First-principles data

At the r2SCAN level, a Ga-for-Hf substitution (Ga(Hf)) in HfO4Zr (Pc) (spin magnetic moments of 0 and 1 μB in charge states -1 and -2, respectively) (remark: one charge is never the lowest (negative U); one charge would lose its carrier to a band; such energies were too low in their lab check) shows a vertical photoionization energy for electron emission from charge state -2 of 1.00 eV.

According to HISS, interstitial K in alpha-quartz SiO2 (P3221) (net spin 0 μB at charge +1 and 1 μB at charge 0) (remark: one charge is never the lowest (negative U); such values missed their lab check) has a vertical photoionization energy for electron emission from charge state 0 of 4.19 eV and an Eem^vert (h⁺ capture, initial q = 0) of 4.78 eV.

At the DD-r2SCAN level, a W-for-Hf substitution (W(Hf)) in monoclinic HfO2 (P2_1/c) (total spin moment of 2 μB in the -2 charge state and 1 μB in the -3 charge state, with a metastable structure in the -2 charge state) (remark: one charge is never the lowest (negative U); the same atoms are lower as another defect; such values missed their lab check) shows a vertical photoionization energy for electron emission from charge state -3 of 2.14 eV.

According to DD-r2SCAN, interstitial C in β-Ga2O3 (C2/m) (net spin 0 μB at charge 0 and 1 μB at charge -1, in a metastable form at charge 0) (remark: a lower electronic state was found; such values missed their lab check) has a vertical photoionization energy for electron emission from charge state -1 of 3.07 eV.

According to r2SCAN, H at an interstitial site (H(i)) in A-La2O3 (total spin moment of 1 μB in the 0 charge state and 0 μB in the -1 charge state, with a metastable structure in the 0 charge state) (remark: one charge is never the lowest (negative U); the host also self-traps holes; such energies were too low in their lab check) has a vertical optical transition energy for hole ionization at q = 0 of 2.32 eV.

At the r2SCAN level, Sb on Al's site in alpha-Al2O3 (R-3c) (net spin 0 μB at charge 0 and 1 μB at charge -1) (remark: such energies were too low in their lab check) shows a vertical photoionization energy for electron emission from charge state -1 of 2.81 eV and an Eem^vert (h⁺ capture, initial q = -1) of 4.34 eV.

At the HSE06 level, a Hg-for-Si substitution (Hg(Si)) in β-N4Si3 (P6_3/m) (spin magnetic moments of 1 and 0 μB in charge states -3 and -4, respectively) (remark: it has rearranged away from the named sites; one charge is never the lowest (negative U); an unsure charge correction; such energies were too low in their lab check) shows a vertical photoionization energy for electron emission from charge state -4 of 1.89 eV and an Eem^vert (h⁺ capture, initial q = -4) of 3.88 eV.

At the DD-r2SCAN level, an Ag-for-Ti substitution (Ag(Ti)) in rutile O2Ti (spin magnetic moments of 0 and 1 μB in charge states +1 and 0, respectively) (remark: the same atoms are lower as another defect; depends on the cell's size; the host also self-traps holes; such values missed their lab check) shows a vertical optical transition energy for hole ionization at q = +1 of 1.60 eV.

According to DD-r2SCAN, the vacancy–Al complex (V(O)–Al(Ga)) in GaInO4Zn (P2/m) (cation-ordered cell, O site with 1 Ga + 3 In neighbours and average bond length 2.15 Å, M = 0 μB at charge +2, M = 1 μB at charge +1) (remark: one charge is never the lowest (negative U); the pair isn't bound at some charges; such values missed their lab check) has a vertical photoionization energy for electron emission from charge state +1 of 1.68 eV and an Eem^vert (h⁺ capture, initial q = +1) of 2.40 eV.

According to HSE06, the Sn–Pt complex (Sn(Si)–Pt(Si)) in Si (spin magnetic moments of 0 and 1 μB in charge states 0 and -1, respectively) (remark: the spin is unsure; such energies were too low in their lab check) has a vertical photoionization energy for electron emission from charge state -1 of 0.27 eV, an Eem^vert (h⁺ capture, initial q = -1) of 0.87 eV and a vertical optical transition energy for hole ionization at q = 0 of 1.10 eV.

According to r2SCAN, Ru at an interstitial site (Ru(i)) in GaN (spin magnetic moments of 0 and 1 μB in charge states +2 and +1, respectively) (remark: one charge is never the lowest (negative U); such energies were too low in their lab check) has a vertical photoionization energy for electron emission from charge state +1 of 1.22 eV and an Eem^vert (h⁺ capture, initial q = +1) of 1.14 eV.

At the HSE06 level, a Mo-for-In substitution (Mo(In)) in bixbyite In2O3 (Ia-3) (In site surrounded by 6 O atoms averaging 2.19 Å away, m_tot(q = +2) = 1 μB, m_tot(q = +1) = 2 μB, q = +2 not in its ground-state configuration) (remark: such energies were too low in their lab check) shows a vertical photoionization energy for electron emission from charge state +1 of 1.33 eV.

According to HSE06, Ag on Ge's site in diamond-cubic Ge (Fd-3m) (net spin 1 μB at charge -2 and 0 μB at charge -3) (remark: such energies were too low in their lab check) has a vertical photoionization energy for electron emission from charge state -3 of 0.11 eV and an Eem^vert (h⁺ capture, initial q = -3) of 0.68 eV.

According to DD-r2SCAN, a vacancy of O in wurtzite ZnO (P63mc) (net spin 0 μB at charge +2 and 1 μB at charge +1) (remark: one charge is never the lowest (negative U); such values missed their lab check) has a vertical photoionization energy for electron emission from charge state +1 of 2.20 eV and an Eem^vert (h⁺ capture, initial q = +1) of 1.15 eV.

At the HSE06 level, the F–vacancy complex (F(i)–V(Ge)) in zinc-blende GeSi (ordered compound, not a random alloy, M_tot(q = -1) = 2 μB, M_tot(q = -2) = 1 μB) (remark: the spin is unsure; such energies were too low in their lab check) shows a vertical photoionization energy for electron emission from charge state -2 of 0.24 eV and an Eem^vert (h⁺ capture, initial q = -2) of 0.85 eV.

At the HSE06 level, H at an interstitial site (H(i)) in m-O2Zr (spin magnetic moments of 0 and 1 μB in charge states +1 and 0, respectively) (remark: one charge is never the lowest (negative U); such energies were too low in their lab check) shows a vertical photoionization energy for electron emission from charge state 0 of 1.11 eV.